Simulation summary

[DFT (PBEsol)] Sc2In2AlN5 in R3m: V/N = 11.2 Å^3/atom